- Cs2Rb3KCl6 (No. 12): r²SCAN+rVV10 energy spacing of the two uppermost valence bands 0.00 eV
- Na2MgCdCl6 (No. 146): r2SCAN energy spacing of the two uppermost valence bands 0.01 eV
- Ba2MgGe2O7 (No. 113): r2SCAN energy spacing of the two uppermost valence bands 0.00 eV
- ZnGaAlO4 (No. 74): r2SCAN energy spacing of the two uppermost valence bands 0.00 eV
- Cs2Rb3ReO6 (No. 12): r2SCAN energy spacing of the two uppermost valence bands 0.01 eV
- FrSnP (No. 186): r²SCAN+rVV10 energy spacing of the two uppermost valence bands 1.10 eV
- C2H10CrN2O4 (P212121): r²SCAN+U+rVV10 energy spacing of the two uppermost valence bands 0.00 eV
- YVNi2Sn2 (No. 31): r2SCAN energy spacing of the two uppermost valence bands 0.03 eV